First-principles data

- Mn2Pd4SnSb (R-3m), Bi substituting for Sb, 1 in 4: r2SCAN density of electronic states g(E) within roughly 0.4 eV on either side of the Fermi level 0.384 states/eV per atom, spin polarization near E$_{F}$ -8.13 %, cell spin magnetic moment 35.82 Bohr magnetons, max. atomic spin moment m$_{s}$ 4.352 Bohr magnetons
- SrAg3Ga (I4mm), (100) surface, 9.4 Å film: MACE-MPA-0 (machine-learned potential) surface formation energy 0.63 J m-2
- Mg15Mn (P-6m2), Zn substituting for Mg (site 2 of 5), 1 in 30: PBEsol density of electronic states g(E) within roughly 0.4 eV on either side of the Fermi level 0.472 states/eV per atom, spin polarization near E$_{F}$ -19.28 %, cell spin magnetic moment 7.247 Bohr magnetons, max. atomic spin moment m$_{s}$ 3.855 Bohr magnetons
- hexagonal Li2 S1 (P6$_{3}$/mmc), (11$\bar{2}$0) facet, 7.8 Å film: r2SCAN ionisation energy 5.28 eV
- monoclinic Bi1 Cu1 Mn1 Se3 (P2$_{1}$/m), (0 1 0) facet, 3.9 Å film: HSE06 (remark: not the ground state) net spin moment 0.83 Bohr magnetons per atom
- monoclinic ordered Cs$_{0.6}$Li$_{0.4}$Br (Cm), Se-for-Br substitution (3-fold site), 1 in 15: r²SCAN+D4 cell spin magnetic moment 1 Bohr magnetons, max. atomic spin moment m$_{s}$ 0.560 Bohr magnetons
- monoclinic ordered Sn$_{0.4}$Ge$_{0.6}$Se$_{0.8}$Te$_{0.2}$ (Cm), neutral vacancy on the Sn sublattice (next to 5 Se and 1 Te), 30-atom cell: PBEsol average displacement of first-nearest-neighbor atoms away from the defect site 0.001 angstrom, maximum host-atom displacement Δr$_{max}$ 0.209 angstrom
- Ni4 Zn1, film with its surfaces parallel to the (110) planes, about 12 Å thick ({210} on the underlying cubic axes): HISS (remark: doubtful) work function φ 3.98 eV
- rhombohedral Ag1 Pd2 Rh1 Sc4 (R$\bar{3}$m): PBEsol (remark: without LO-TO splitting) top zone-centre optical mode 249 cm^-1
- AuSn4Sb (C2/c), (001) surface, 8.8 Å film: HSE06 work function φ 4.14 eV
- Nb2Ir6AlSi3 (I4mm): r2SCAN formation energy per atom -0.68 eV atom⁻¹
- InSbO3 (R-3), sheet, 3 layers: r²SCAN+D3(BJ) cleavage energy E$_{cl}$ 0.25 J m-2
- trigonal Al2 Mg3 Pd4 (P$\bar{3}$m1), (0001) facet, 8.4 Å film: rev-vdW-DF2 work function φ 3.32 eV
- V4Mo5 (C2/m), (110) surface, 14.9 Å film: HSE06 work function φ 3.99 eV
- O3-NaTiS$_{2}$, neutral Na self-interstitial, 28-atom cell: TASK density of electronic states g(E) within roughly 0.4 eV on either side of the Fermi level 0.517 states/eV per atom
- orthorhombic Cd4 Hg2 S3 Se3 (Pmm2), As-for-Se substitution (site 1 of 3), 1 in 6: HSE06 calculated widest band gap in the vicinity of the Fermi level 0.691 eV, calculated E$_{LUMO}$ − E$_{HOMO}$ 0.000 eV
- monoclinic In1 S2 (C2/m): HSE06+D3(BJ) calculated band gap 1.70 eV
- PdSn (Pnma), (110) surface, 9.9 Å film: MS-PBEl work function φ 4.30 eV
- BaLaZrTiN5 (I4/mmm): PET-MAD-S 1.6 (machine-learned potential) V/N 15.2 Å3/atom
- Ti4CP2N (P-3m1), As substituting for P, 1 in 8: PBEsol substitution energy E$_{sub}$ 0.62 eV
- Cd3Zn2TeSe4 (Cm): r2SCAN Θ$_{D}$ (elastic) 206.1 K
- orthorhombic Al2 Bi1 O8 Sb1 (Cmmm): r²SCAN+rVV10 hole effective mass m$_{h}$* harmonically averaged over directions 1.335 m_0
- tetragonal In1 Te4 Y5 (I4/m), (0 0 1) facet, 9.1 Å film: PBEsol surface formation energy 0.57 J m-2
- tetragonal Ag8 Au1 (I4/mmm), (1 1 0) facet, 12.2 Å film: HSE06 density of electronic states g(E) within roughly 0.2 eV on either side of the Fermi level 0.259 states/eV per atom
- tetragonal Al1 Fe2 Ge1 (P4/mmm), Zn-for-Fe substitution, 1 in 16: PBEsol+DMFT (remark: doubtful: the result may owe much to the strain of another method's geometry) largest local d moment surviving at long times in the paramagnet 0.384 Bohr magnetons, maximum instantaneous local moment of a d shell 1.693 Bohr magnetons
- rhombohedral B1 Sc3 Tl1 (R$\bar{3}$m), C-for-B substitution, 1 in 7: HISS density of electronic states g(E) within roughly 0.4 eV on either side of the Fermi level 0.534 states/eV per atom
- cubic Cl2 Hg3 Te2 (I2$_{1}$3), As-for-Te substitution, 1 in 8: r2SCAN substitution energy E$_{sub}$ 1.33 eV
- monoclinic O5 Sc2 Sr2 (C2/m), (0 1 0) facet, 8.2 Å film: r2SCAN E$_{vac}$ − E$_{CBM}$ 1.03 eV
- trigonal ordered PtSe$_{1.6}$Te$_{0.4}$ (P3m1), As-for-Se substitution (site 5 of 8), 1 in 24: r²SCAN+D3(BJ) density of electronic states g(E) within roughly 0.4 eV on either side of the Fermi level 0.261 states/eV per atom
- Cd4HgS2Se3 (R3m), (11-20) surface, 8.5 Å film: BLYP E$_{vac}$ − E$_{CBM}$ 4.08 eV
- Pd5Au (C2/m), (100) surface, 6.8 Å film: HSE06 density of electronic states g(E) within roughly 0.2 eV on either side of the Fermi level 1.122 states/eV per atom
- trigonal ordered Hf$_{0.75}$Ti$_{0.25}$Se$_{1.25}$Te$_{0.75}$ (P3m1): LDA density of electronic states g(E) within roughly 0.4 eV on either side of the Fermi level 0.300 states/eV per atom